DFT results

SrZnAl [P$\bar{6}$m2, No. 187] by r2SCAN meta-GGA -> field gradient Vzz (Sr) -0.50 ×10²¹ V/m², field gradient's asymmetry (Sr) 0.00, quadrupole coupling size (Sr) 3.69 MHz, highest NQR line (Sr) 0.616 MHz, field gradient Vzz (Zn) 10.4 ×10²¹ V/m², field gradient's asymmetry (Zn) 0.00
Sc2(CN2)3 [R-3c] by r2SCAN meta-GGA -> field gradient Vzz (N) 1.50 ×10²¹ V/m², field gradient's asymmetry (N) 0.65, quadrupole coupling size (N) 0.743 MHz, highest NQR line (N) 0.678 MHz